Compound & Space group & Case & Functional & Mean outward shift of the defect site's first shell of neighbours [Å] & Largest shift of a host atom [Å] \\
\hline
AgFeO2 & R-3m & neutral Ag vacancy, 28-atom cell & DFT (PBEsol) & 0.011 & 0.030 \\
ZrHfSi$_2$O$_8$ & I-4m2, No. 119 & neutral oxygen vacancy (site 1 of 2), 36-atom simulation cell & DFT (PBE) & -0.210 & 0.217 \\
GeSi$_9$C$_4$ & Cm, No. 8 & neutral carbon vacancy (site 4 of 4), 42-atom simulation cell & r2SCAN meta-GGA & -0.223 & 1.457 \\
TaSi3C4 & P3m1 & neutral Ta-on-Si antisite (site 1 of 3), 32-atom cell & DFT (PBE) & 0.113 & 0.122 \\
GeSi$_4$ & R3m, No. 160 & neutral silicon vacancy (site 4 of 8), 40-atom simulation cell & DFT (PBEsol) & -0.358 & 0.780 \\
WMoSeTe3 & P3m1 & neutral W vacancy, 24-atom cell & rev-vdW-DF2 & 0.004 & 0.263 \\
Nb$_2$LiNaO$_6$ & R3, No. 146 & neutral antisite sodium on the lithium sublattice, 40-atom simulation cell & DFT-LDA & 0.079 & 0.103 \\
AlGaNAs & P3m1, No. 156 & neutral arsenic vacancy, 36-atom simulation cell & DFT (PBE) & -0.177 & 0.430 \\